Relaxed structures from a DFT study of a Si vacancy near the interface of SiO2 on 4H-SiC(1-100)

They can include metastable forms and reference structures, such as a clean host or a free molecule. Learned potentials proposed many of the starting structures, and made any amorphous part.

A periodic cell (C80H4O69Si111), relaxed in HSE06:
264
Lattice="12.3112 0 0 0 10.0772 0 -0.1149 0.7693 25.09" pbc="T T T"
Si 7.473 5.181 0.143
C 7.666 7.08 0.154
H 3.031 9.956 0.207
C 1.53 7.149 0.337
C 4.423 4.74 0.442
Si 10.706 5.132 0.362
Si 1.515 5.285 0.365
C 10.71 7.024 0.37
Si 5.917 7.853 0.737
C 5.828 4.596 1.041
C 9.055 4.544 1.113
C 6.118 9.721 1.097
Si 12.271 2.627 1.176
Si 3.001 2.68 1.193
Si 6.053 2.681 1.179
Si 9.152 2.7 1.227
C 12.298 4.518 1.183
C 3.149 4.607 1.216
Si 3.141 7.702 1.241
Si 9.139 7.743 1.177
Si 12.268 7.727 1.213
C 3.033 9.602 1.245
C 9.163 9.645 1.178
C 12.219 9.607 1.222
Si 4.58 0.184 2.036
C 4.53 2.071 2.046
Si 1.479 0.147 2.072
Si 7.616 0.179 2.066
Si 10.693 0.167 2.101
C 1.489 2.053 2.068
C 7.602 2.093 2.07
C 10.711 2.071 2.076
C 6.074 7.127 2.788
Si 9.123 5.211 2.901
Si 6.026 5.254 2.88
C 9.162 7.103 2.932
Si 3.043 5.225 3.005
Si 12.251 5.185 2.958
C 3.012 7.097 3.014
C 12.249 7.08 2.968
Si 1.479 2.685 3.841
Si 4.546 2.694 3.831
Si 7.616 2.707 3.831
Si 10.706 2.693 3.836
C 1.483 4.572 3.842
C 7.584 4.595 3.778
C 10.682 4.581 3.804
Si 4.586 7.734 3.796
Si 7.595 7.726 3.76
Si 10.701 7.719 3.833
C 1.471 9.611 3.847
C 4.572 9.625 3.815
C 7.629 9.618 3.825
C 4.559 4.58 3.852
Si 1.473 7.721 3.859
C 10.702 9.609 3.856
Si 3.023 0.165 4.707
Si 6.098 0.174 4.708
Si 9.163 0.171 4.722
Si 12.245 0.168 4.729
C 3.013 2.063 4.714
C 6.088 2.068 4.7
C 9.164 2.072 4.712
C 12.243 2.067 4.716
Si 1.476 5.215 5.625
Si 4.561 5.222 5.61
Si 7.617 5.226 5.57
Si 10.699 5.217 5.586
C 1.472 7.105 5.636
C 4.574 7.115 5.591
C 7.628 7.116 5.564
C 10.709 7.106 5.607
Si 3.012 2.695 6.48
Si 6.098 2.697 6.463
Si 9.176 2.699 6.486
Si 12.241 2.696 6.485
C 3.02 4.586 6.505
C 6.095 4.583 6.471
C 9.166 4.589 6.467
C 12.232 4.585 6.49
Si 3.03 7.731 6.49
Si 6.109 7.738 6.473
Si 9.167 7.736 6.475
Si 12.241 7.731 6.509
C 3.019 9.62 6.485
C 6.106 9.625 6.48
C 9.179 9.625 6.494
C 12.247 9.62 6.501
C 4.561 2.07 7.326
C 1.463 2.071 7.357
C 7.636 2.073 7.352
C 10.716 2.081 7.392
Si 1.476 10.252 7.373
Si 4.564 10.252 7.352
Si 7.644 10.257 7.368
Si 10.717 10.258 7.391
Si 6.101 5.22 8.233
C 6.124 7.112 8.242
Si 3.026 5.217 8.286
Si 9.18 5.224 8.25
Si 12.232 5.219 8.276
C 3.037 7.11 8.276
C 9.182 7.117 8.257
C 12.242 7.111 8.291
Si 1.459 2.692 9.123
Si 4.569 2.7 9.075
Si 7.64 2.703 9.116
C 1.459 4.582 9.146
C 7.633 4.59 9.091
Si 4.602 7.727 9.138
Si 7.652 7.744 9.147
C 4.575 9.611 9.116
C 7.659 9.629 9.14
Si 10.724 2.708 9.179
C 4.586 4.589 9.163
C 10.7 4.6 9.201
Si 1.486 7.737 9.151
Si 10.702 7.743 9.178
C 1.475 9.623 9.152
C 10.73 9.632 9.17
C 3.027 2.042 9.902
C 6.086 2.066 9.95
C 9.171 2.075 10.012
Si 3.038 10.223 9.997
Si 6.107 10.261 9.985
Si 9.195 10.271 10.042
C -0.041 2.092 10.102
Si 12.264 10.265 10.08
Si 7.631 5.233 10.833
Si 1.459 5.232 10.912
C 1.496 7.122 10.929
C 4.652 7.112 10.923
C 7.664 7.133 10.931
Si 4.631 5.219 10.97
Si 10.697 5.254 11.008
C 10.689 7.148 10.985
Si 3.016 2.699 11.597
Si 6.049 2.676 11.7
C 3.016 4.586 11.727
Si 9.19 2.684 11.779
C 6.191 4.549 11.844
C 9.103 4.562 11.767
Si 3.094 7.696 11.759
Si -0.053 7.757 11.805
Si 6.161 7.805 11.826
C 3.059 9.568 11.777
C 6.122 9.678 11.751
C 9.208 9.697 11.834
Si -0.033 2.751 11.915
C 12.244 4.646 11.923
Si 9.158 7.82 11.864
C -0.035 9.623 11.88
C 1.598 2.054 12.641
C 4.495 2.093 12.575
C 7.585 2.123 12.622
Si 4.574 10.281 12.634
C 10.716 2.09 12.703
Si 1.559 10.226 12.674
Si 7.633 10.335 12.658
Si 10.753 10.297 12.791
O 8.687 4.941 13.12
O 3.272 6.926 13.209
O 12.205 7.093 13.305
Si 2.978 5.338 13.427
Si 7.147 4.447 13.499
O 6.379 7.513 13.456
O 8.964 7.57 13.495
Si 0.069 5.501 13.614
H 10.647 2.482 13.726
O 2.106 2.532 13.921
O 7.3 2.837 13.86
H 4.613 9.831 14.04
Si 3.746 2.787 14.106
O 1.558 5.257 14.173
O 1.75 9.736 14.205
O 7.6 9.734 14.173
O 3.991 4.41 14.301
Si 7.656 8.109 14.323
O 10.853 9.867 14.373
O 6.652 5.135 14.837
O 11.422 5.069 14.838
O 4.185 2.108 15.477
Si 1.814 9.022 15.647
O 2.847 7.765 15.709
O 7.686 7.846 15.918
Si 11.238 9.437 15.893
O 0.291 8.556 15.954
Si 11.4 4.686 16.41
Si 6.157 5.171 16.368
O 11.078 3.105 16.523
O 5.121 6.415 16.462
O 10.024 8.653 16.575
O 2.348 10.113 16.73
O 11.547 0.626 16.837
Si 4.031 7.54 16.805
Si 4.248 2.856 16.91
O 5.546 3.787 16.931
O 3.027 3.887 17.149
O 10.195 5.476 17.116
O 4.681 9.032 17.066
O 0.512 4.931 17.188
O 7.488 5.27 17.227
Si 8.57 8.368 17.21
Si 11.777 2.038 17.515
O 1.022 2.427 17.72
Si 3.658 10.163 17.693
O 4.254 1.578 17.908
Si 1.602 3.932 17.884
O 7.915 9.692 17.925
Si 8.847 5.554 18.002
O 3.268 7.134 18.181
O 8.706 7.162 18.319
O 11.176 2.162 19.002
O 8.935 4.4 19.152
O 3.264 9.618 19.168
O 1.883 4.315 19.434
Si 3.431 8.038 19.516
Si 8.153 10.232 19.467
O 9.72 9.807 19.632
O 8.017 1.808 19.77
O 4.944 7.776 20.002
Si 8.634 3.283 20.316
O 7.134 9.331 20.391
O 2.231 7.644 20.496
O 11.841 8.223 20.46
Si 11.373 2.217 20.606
Si 10.762 9.408 20.801
Si 1.323 4.372 20.947
Si 6.192 8.114 20.969
O 11.576 0.699 21.146
O 9.99 2.882 21.112
O 0.298 3.129 21.125
O 0.546 5.789 21.128
Si 0.775 7.399 21.139
O 6.967 6.704 21.22
O 7.806 4.188 21.418
O 9.723 8.951 21.944
O 2.583 4.208 22.034
Si 7.795 5.653 22.147
O 9.241 6.401 22.37
O 5.511 8.511 22.355
O 0.871 7.934 22.642
Si 9.388 7.873 23.067
O 3.176 8.932 23.493
O 5.043 10.772 23.528
Si 2.777 4.479 23.618
Si 4.8 9.138 23.645
O 7.235 5.471 23.672
Si 1.583 8.796 23.785
O 0.87 10.285 23.777
O 10.53 0.846 23.923
O 7.678 0.957 23.859
O 8.008 8.221 23.889
O 1.523 5.432 23.952
O 10.665 8.08 24.05
H 10.665 5.461 24.05
O 4.175 5.344 24.208
Si 6.195 1.249 24.509
Si 12.021 1.001 24.598
Si 9.099 1.209 24.614
O 2.84 3.2 24.628
O 5.989 2.849 24.748
O -0.076 2.625 24.795
O 9.113 2.829 24.823

A periodic cell (C80H4O69Si111, net moment 2 μB), relaxed in HSE06:
264
Lattice="12.3112 0 0 0 10.0772 0 -0.1149 0.7693 25.09" pbc="T T T"
C 4.603 7.53 0.138
Si 7.609 5.171 0.178
C 7.759 7.07 0.185
C 1.466 7.167 0.218
H 2.993 10.037 0.183
Si 1.323 5.277 0.302
Si 10.697 5.133 0.369
C 10.726 7.024 0.369
C 2.912 4.547 0.979
Si 6.179 7.785 1.043
Si 2.956 2.666 1.122
C 9.126 4.535 1.149
Si 3.033 7.761 1.103
C 6.166 9.678 1.145
Si 12.249 2.635 1.182
Si 6.088 2.666 1.167
Si 9.161 2.691 1.248
C 6.278 4.486 1.221
C 12.214 4.52 1.215
Si 9.204 7.747 1.202
Si 12.262 7.747 1.183
C 3.005 9.635 1.204
C 9.177 9.64 1.189
C 12.207 9.62 1.204
Si 4.577 0.184 2.013
C 4.522 2.079 1.994
Si 1.462 0.168 2.057
Si 7.659 0.182 2.099
Si 10.701 0.172 2.108
C 1.473 2.045 2.053
C 7.628 2.063 2.096
C 10.712 2.064 2.094
Si 3.098 5.233 2.803
C 6.156 7.115 2.844
Si 6.138 5.218 2.912
Si 9.176 5.202 2.93
C 3.062 7.114 2.873
C 12.281 7.087 2.941
Si 12.266 5.189 2.955
C 9.207 7.099 2.951
Si 1.505 2.692 3.808
Si 4.561 2.697 3.782
Si 7.649 2.698 3.844
Si 10.732 2.692 3.847
C 1.545 4.583 3.762
C 4.584 4.59 3.766
C 7.661 4.587 3.842
C 10.722 4.579 3.833
Si 1.519 7.718 3.806
Si 4.605 7.737 3.759
Si 7.665 7.727 3.812
Si 10.746 7.721 3.837
C 1.495 9.607 3.824
C 4.589 9.625 3.793
C 7.663 9.612 3.85
C 10.729 9.608 3.86
Si 3.043 0.169 4.688
Si 6.116 0.176 4.7
Si 9.198 0.172 4.737
Si 12.278 0.169 4.721
C 3.038 2.067 4.688
C 6.1 2.07 4.684
C 9.195 2.068 4.728
C 12.279 2.07 4.71
Si 1.526 5.212 5.569
Si 4.581 5.218 5.554
Si 7.668 5.219 5.603
Si 10.737 5.215 5.599
C 1.518 7.104 5.588
C 4.598 7.113 5.551
C 7.67 7.11 5.589
C 10.747 7.105 5.608
Si 6.118 2.696 6.449
C 6.113 4.585 6.45
Si 3.041 2.693 6.458
Si 9.208 2.697 6.495
Si 12.277 2.697 6.476
C -0.027 4.587 6.47
C 3.054 4.584 6.472
C 9.211 4.586 6.494
Si -0.026 7.729 6.49
Si 3.061 7.731 6.465
Si 6.132 7.736 6.46
Si 9.209 7.736 6.488
C -0.03 9.618 6.493
C 3.045 9.62 6.468
C 6.128 9.624 6.471
C 9.212 9.623 6.503
C 1.497 2.07 7.348
C 4.584 2.068 7.316
C 7.658 2.073 7.345
Si 4.587 10.251 7.343
C 10.753 2.08 7.391
Si 1.507 10.252 7.365
Si 7.668 10.256 7.363
Si 10.753 10.258 7.39
Si 6.12 5.218 8.218
C 6.146 7.11 8.23
Si 3.055 5.215 8.262
Si 9.215 5.222 8.262
Si 12.272 5.218 8.262
C -0.033 7.11 8.275
C 3.065 7.109 8.254
C 9.214 7.115 8.263
Si 1.49 2.69 9.115
Si 4.593 2.699 9.066
Si 7.663 2.703 9.11
C 1.493 4.581 9.136
C 7.655 4.59 9.082
Si 1.517 7.736 9.14
Si 4.625 7.726 9.127
Si 7.677 7.743 9.14
C 1.504 9.622 9.145
C 4.598 9.61 9.107
C 7.683 9.628 9.135
Si 10.757 2.707 9.177
C 4.608 4.588 9.15
C 10.738 4.6 9.2
Si 10.736 7.742 9.174
C 10.761 9.631 9.168
C 3.055 2.041 9.899
C 6.109 2.065 9.943
C 9.198 2.075 10.005
Si 3.064 10.222 9.994
Si 6.13 10.26 9.978
Si 9.221 10.27 10.035
C -0.01 2.092 10.098
Si -0.019 10.264 10.077
Si 7.652 5.232 10.826
Si 1.486 5.231 10.905
C 1.523 7.121 10.919
C 4.673 7.11 10.912
C 7.686 7.131 10.924
Si 4.653 5.217 10.96
Si 10.726 5.253 11.007
C 10.717 7.146 10.982
Si 3.041 2.696 11.595
Si 6.071 2.674 11.694
C 3.04 4.584 11.723
C 6.144 9.678 11.744
Si 9.214 2.684 11.773
C 6.212 4.547 11.834
C 9.125 4.562 11.761
Si 3.118 7.694 11.754
Si -0.025 7.757 11.799
Si 6.183 7.805 11.818
C 3.082 9.566 11.774
C 9.23 9.696 11.828
Si -0.006 2.749 11.913
C -0.04 4.646 11.924
Si 9.18 7.819 11.86
C -0.012 9.622 11.877
C 1.622 2.05 12.64
C 4.52 2.091 12.575
C 7.608 2.123 12.615
Si 4.597 10.279 12.632
C 10.74 2.088 12.698
Si 1.58 10.22 12.674
Si 7.654 10.335 12.65
Si 10.772 10.295 12.788
O 8.704 4.944 13.113
O 3.296 6.925 13.206
O 12.24 7.097 13.3
Si 3.003 5.337 13.423
O 6.397 7.513 13.448
Si 7.163 4.448 13.493
O 8.98 7.572 13.492
Si 0.096 5.506 13.617
H 10.67 2.482 13.72
O 2.129 2.527 13.919
O 7.322 2.838 13.852
H 4.636 9.828 14.037
Si 3.768 2.784 14.107
O 1.584 5.254 14.172
O 1.756 9.714 14.202
O 7.617 9.736 14.166
O 4.013 4.407 14.298
Si 7.669 8.111 14.32
O 10.852 9.864 14.372
O 6.65 5.132 14.825
O 11.449 5.1 14.85
O 4.196 2.109 15.482
O 2.827 7.75 15.736
Si 1.8 9.013 15.652
O 7.683 7.853 15.916
Si 11.223 9.45 15.902
O 0.272 8.558 15.961
Si 11.417 4.702 16.419
Si 6.156 5.17 16.358
O 11.099 3.119 16.503
O 5.116 6.413 16.461
O 9.989 8.71 16.603
O 2.339 10.116 16.721
O 11.556 0.643 16.829
Si 4.024 7.531 16.823
Si 4.25 2.854 16.918
O 5.549 3.788 16.933
O 10.205 5.477 17.133
O 4.668 9.026 17.077
O 3.03 3.883 17.165
O 0.523 4.937 17.214
O 7.497 5.276 17.201
Si 8.536 8.381 17.229
Si 11.778 2.053 17.51
O 1.021 2.43 17.742
Si 3.643 10.161 17.694
O 4.251 1.571 17.91
Si 1.609 3.932 17.913
Si 8.843 5.555 18
O 7.82 9.667 17.964
O 3.286 7.121 18.21
O 8.695 7.162 18.32
O 11.144 2.187 18.982
O 8.901 4.396 19.147
O 3.225 9.62 19.163
O 1.896 4.3 19.464
Si 3.365 8.045 19.539
Si 8.053 10.237 19.5
O 9.623 9.834 19.639
O 7.933 1.819 19.79
O 4.842 7.803 20.131
Si 8.592 3.287 20.318
O 11.732 8.219 20.346
O 2.112 7.658 20.454
O 7.039 9.349 20.461
Si 11.343 2.221 20.588
Si 10.701 9.42 20.764
Si 1.279 4.386 20.96
O 0.437 5.777 21.035
O 11.547 0.692 21.096
O 9.95 2.865 21.099
O 0.266 3.126 21.12
Si 0.642 7.385 21.052
Si 6.117 8.121 21.066
O 6.916 6.72 21.277
O 7.79 4.214 21.423
O 9.704 8.979 21.948
O 2.5 4.304 22.095
Si 7.788 5.67 22.169
O 9.229 6.439 22.358
O 5.465 8.453 22.5
O 0.644 7.903 22.567
Si 9.38 7.901 23.071
O 2.908 9.063 23.086
Si 1.397 8.816 23.64
Si 4.453 9.097 23.559
Si 2.545 4.5 23.721
O 7.288 5.471 23.71
O 0.731 10.311 23.699
O 4.958 10.653 23.654
O 7.641 0.915 23.862
O 10.468 0.861 23.907
O 1.148 5.306 23.934
O 8.006 8.251 23.912
H 10.639 5.483 24.051
O 10.65 8.107 24.058
Si 6.168 1.168 24.541
Si 11.95 1.031 24.585
Si 9.053 1.207 24.62
O 2.724 3.107 24.572
O 3.552 5.477 24.739
O 12.165 2.647 24.795
O 5.975 2.77 24.756
O 9.067 2.824 24.839

A periodic cell (C80H4O69Si111, charge -1, net moment 1 μB), relaxed in HSE06:
264
Lattice="12.3112 0 0 0 10.0772 0 -0.1149 0.7693 25.09" pbc="T T T"
Si 7.632 5.175 0.196
C 7.78 7.073 0.21
C 1.516 7.188 0.225
C 4.63 7.505 0.162
H 3.041 10.042 0.201
Si 1.515 5.287 0.266
Si 10.769 5.145 0.368
C 10.758 7.036 0.368
Si 3.055 2.778 1.079
Si 3.067 7.761 1.13
Si 6.198 7.788 1.065
Si 0.011 2.66 1.17
Si 6.123 2.678 1.173
C 0.007 4.544 1.186
C 6.288 4.504 1.239
C 9.177 4.549 1.154
Si -0.005 7.756 1.173
Si 9.236 7.755 1.208
C 3.049 9.641 1.225
C 12.252 9.636 1.209
C 6.2 9.682 1.17
C 9.215 9.652 1.201
Si 9.208 2.704 1.253
C 2.882 4.599 1.3
Si 4.611 0.209 2.026
C 1.547 2.082 2.042
C 4.569 2.102 2.014
Si 1.509 0.201 2.056
Si 7.693 0.196 2.107
Si 10.746 0.19 2.107
C 7.673 2.08 2.107
C 10.768 2.084 2.092
Si -0.003 5.202 2.949
Si 6.139 5.234 2.93
Si 9.2 5.214 2.933
C -0.006 7.105 2.944
C 3.075 7.143 2.927
C 6.169 7.129 2.871
Si 3.067 5.26 2.973
C 9.226 7.112 2.963
Si 1.534 2.712 3.812
Si 4.588 2.716 3.795
Si 7.676 2.715 3.849
Si 10.764 2.709 3.844
C 4.605 4.608 3.832
C 10.75 4.596 3.832
Si 1.532 7.749 3.824
Si 7.683 7.741 3.822
Si 10.77 7.735 3.838
Si 4.622 7.761 3.785
C 1.516 9.636 3.837
C 4.614 9.647 3.814
C 1.523 4.602 3.872
C 7.678 4.603 3.851
C 7.688 9.626 3.864
C 10.755 9.624 3.867
Si -0.013 0.189 4.728
Si 3.065 0.191 4.699
Si 6.141 0.194 4.711
Si 9.223 0.187 4.74
C -0.008 2.086 4.721
C 3.062 2.086 4.706
C 6.129 2.087 4.7
C 9.224 2.084 4.736
Si 1.516 5.23 5.629
Si 4.602 5.233 5.596
Si 7.683 5.232 5.611
Si 10.754 5.229 5.603
C 1.525 7.125 5.616
C 4.612 7.13 5.581
C 7.684 7.124 5.604
C 10.763 7.12 5.617
Si -0.02 2.711 6.486
Si 3.056 2.71 6.47
Si 6.138 2.71 6.461
Si 9.227 2.711 6.499
C 3.065 4.601 6.508
C 6.135 4.598 6.48
C 9.226 4.6 6.503
C 12.28 4.601 6.513
Si -0.016 7.747 6.504
Si 3.072 7.747 6.483
Si 9.224 7.749 6.493
Si 6.147 7.751 6.476
C -0.017 9.635 6.505
C 3.061 9.636 6.483
C 6.145 9.639 6.487
C 9.229 9.636 6.512
C 4.601 2.083 7.33
C 1.511 2.084 7.361
C 7.678 2.085 7.358
C 10.766 2.092 7.405
Si 1.52 10.267 7.374
Si 4.601 10.265 7.353
Si 7.685 10.269 7.37
Si 10.766 10.271 7.397
Si 6.133 5.23 8.239
C 6.155 7.122 8.248
Si 3.064 5.227 8.286
Si 9.223 5.233 8.271
Si 12.271 5.23 8.287
C -0.027 7.123 8.293
C 3.072 7.122 8.274
C 9.223 7.126 8.273
Si 1.498 2.702 9.124
Si 4.604 2.709 9.077
Si 7.675 2.713 9.12
C 7.668 4.6 9.102
Si 4.632 7.736 9.141
Si 7.686 7.753 9.149
C 4.606 9.62 9.121
C 7.692 9.639 9.144
Si 10.764 2.718 9.186
C 1.499 4.592 9.154
C 4.618 4.598 9.173
C 10.738 4.61 9.222
Si 1.524 7.747 9.152
Si 10.742 7.753 9.184
C 1.512 9.634 9.156
C 10.768 9.642 9.178
C 3.063 2.05 9.91
C 6.12 2.074 9.955
C 9.206 2.085 10.02
Si 3.071 10.231 10.005
Si 6.139 10.269 9.987
Si 9.227 10.28 10.04
C -0.003 2.101 10.108
Si -0.012 10.274 10.082
Si 7.656 5.238 10.844
Si 1.488 5.238 10.916
C 1.526 7.129 10.931
C 4.674 7.117 10.928
C 7.689 7.138 10.933
Si 4.655 5.223 10.978
Si 10.723 5.261 11.022
C 10.718 7.155 10.992
Si 3.044 2.703 11.603
Si 6.076 2.679 11.704
C 3.04 4.591 11.739
Si 9.217 2.69 11.789
C 9.125 4.57 11.788
Si 3.118 7.699 11.769
Si -0.023 7.765 11.805
Si 6.183 7.809 11.823
C 3.083 9.572 11.789
C 6.146 9.683 11.753
C 9.229 9.701 11.829
Si -0.005 2.755 11.918
C 6.214 4.552 11.852
C -0.039 4.652 11.926
Si 9.181 7.825 11.866
C -0.01 9.629 11.879
C 1.622 2.056 12.645
C 4.522 2.097 12.584
C 7.611 2.124 12.628
Si 4.6 10.284 12.642
C 10.744 2.09 12.708
Si 1.577 10.228 12.682
Si 7.657 10.336 12.659
Si 10.768 10.294 12.78
O 8.696 4.942 13.141
O 3.285 6.925 13.221
O 12.242 7.104 13.305
Si 2.987 5.337 13.441
O 6.391 7.507 13.45
Si 7.155 4.444 13.514
O 8.975 7.57 13.495
Si 0.081 5.51 13.611
H 10.678 2.476 13.734
O 2.126 2.53 13.925
O 7.32 2.833 13.867
H 4.641 9.834 14.047
Si 3.764 2.782 14.117
O 1.563 5.252 14.185
O 1.732 9.731 14.215
O 7.616 9.729 14.173
O 3.998 4.407 14.316
Si 7.661 8.103 14.321
O 10.817 9.824 14.349
O 6.624 5.108 14.849
O 11.38 5.095 14.795
O 4.189 2.091 15.485
O 2.789 7.757 15.733
Si 1.76 9.015 15.66
O 7.657 7.824 15.91
O 0.236 8.534 15.945
Si 11.182 9.414 15.878
O 10.998 3.095 16.428
Si 11.316 4.68 16.359
Si 6.084 5.169 16.369
O 5.065 6.427 16.431
O 9.957 8.672 16.59
O 2.279 10.108 16.747
O 11.505 0.627 16.767
Si 3.98 7.541 16.825
Si 4.17 2.843 16.921
O 5.446 3.807 16.958
O 2.909 3.832 17.097
O 0.424 4.924 17.125
O 10.098 5.438 17.079
O 4.619 9.037 17.079
O 7.399 5.278 17.246
Si 8.505 8.356 17.227
Si 11.65 2.036 17.464
O 0.878 2.43 17.744
Si 3.585 10.151 17.721
O 4.173 1.572 17.925
Si 1.493 3.926 17.857
O 7.775 9.646 17.931
Si 8.772 5.53 18.004
O 3.251 7.114 18.205
O 8.664 7.141 18.32
O 10.933 2.114 18.895
O 8.839 4.364 19.139
O 3.187 9.594 19.183
O 1.765 4.357 19.375
Si 7.98 10.207 19.48
Si 3.311 8.012 19.558
O 9.544 9.78 19.631
O 7.83 1.79 19.751
O 4.781 7.763 20.156
Si 8.49 3.253 20.308
O 2.031 7.627 20.422
O 11.656 8.165 20.368
O 6.968 9.31 20.416
Si 11.201 2.16 20.498
Si 10.631 9.375 20.755
O 0.091 3.114 20.926
Si 1.153 4.334 20.885
O 11.483 0.654 21.025
O 9.825 2.771 21.081
O 0.352 5.751 21.052
Si 0.585 7.349 21.076
Si 6.072 8.081 21.068
O 6.896 6.699 21.269
O 7.729 4.198 21.419
O 2.307 4.042 21.954
O 9.645 8.98 21.961
Si 7.749 5.653 22.181
O 9.2 6.43 22.343
O 5.494 8.47 22.505
O 0.636 7.922 22.57
Si 9.354 7.882 23.077
O 2.936 9.062 23.081
Si 2.82 4.575 23.44
O 4.074 5.478 23.495
Si 1.43 8.814 23.637
Si 4.473 9.061 23.578
O 7.336 5.452 23.741
O 0.759 10.311 23.696
O 4.983 10.623 23.697
O 7.673 0.909 23.878
O 10.504 0.87 23.916
O 1.424 5.377 23.902
O 7.993 8.24 23.929
H 10.685 5.495 24.047
O 10.633 8.104 24.051
Si 11.993 1.045 24.584
Si 6.196 1.159 24.559
Si 9.087 1.213 24.627
O 2.882 3.284 24.556
O -0.096 2.657 24.791
O 6.029 2.76 24.778
O 9.102 2.83 24.847
